Computed values

PBEsol predicts that ordered W0.25Mo0.75N (P-6m2, hexagonal) has a formation energy of -0.6 eV per atom.
PBEsol gives ordered Hf0.75Ti0.25N (P-6m2, hexagonal) a formation energy of -1.8 eV per atom.